cubic trimolybdenum silicide (Mo3Si) (Pm-3n, no. 223), vacancy-mediated migration of niobium, substitutional on the Mo site, paired with V_Mo
functional: r²SCAN
Bader charge of Nb (at the transition state): 0.81 e
magnetic moment of Nb (at the transition state): 0 μB
relaxation volume (at the transition state): 0.2 Å³
shortest Nb-Mo distance (at the transition state): 2.46 Å
shortest Nb-Si distance (at the transition state): 2.73 Å

bare (0001) surface of α-Al2O3, Nb atom (bonded to 5 Cl, and to 3 O of the surface) of intact adsorbed NbCl5, surface concentration Γ = 0.73 nm⁻²
functional: r²SCAN on r²SCAN+rVV10 geometries
remark: at best metastable, as a reacted form is lower; less sure, as electrons probably drifted into a level that the hole pulls down
Bader charge of Nb (with the core hole, counting its charge): 2.17 e
adsorbate's gain of Bader electrons with the core hole (which overstates the charge transfer): 0.61

cubic nickel monoaluminide (NiAl) (Pm-3m, no. 221), vacancy-mediated migration of niobium, substitutional on the Ni site, paired with V_Ni
functional: r²SCAN
Bader charge of Nb (in the lowest state): -1.04 e
magnetic moment of Nb (in the lowest state): 0.77 μB
relaxation volume (in the lowest state): 9.2 Å³
shortest Nb-Al distance (in the lowest state): 2.60 Å
shortest Nb-Ni distance (in the lowest state): 2.86 Å

Ti2CN (I41/amd), Nb migration by the interstitial mechanism, an ordered alloy
functional: r²SCAN
Bader charge of Nb (at the transition state): 1.37 e
magnetic moment of Nb (at the transition state): 0 μB
relaxation volume (at the transition state): 28.6 Å³
shortest Nb-N distance (at the transition state): 1.93 Å
shortest Nb-Ti distance (at the transition state): 2.25 Å
shortest Nb-C distance (at the transition state): 2.47 Å

TiAl3 (I4/mmm), Nb on Al's site, the lowest of the inequivalent sites
functional: r²SCAN
Bader charge of Nb: -0.25 e
magnetic moment of Nb: 0 μB
relaxation volume: 3.6 Å³
shortest Nb-Ti distance: 2.77 Å
shortest Nb-Al distance: 2.87 Å

IrAl (Pm-3m), Nb migration by the vacancy mechanism, on Al's site, paired with a vacancy of Al
functional: r²SCAN
Bader charge of Nb (at the transition state): 1.57 e
magnetic moment of Nb (at the transition state): 0 μB
relaxation volume (at the transition state): 7.9 Å³
shortest Nb-Ir distance (at the transition state): 2.30 Å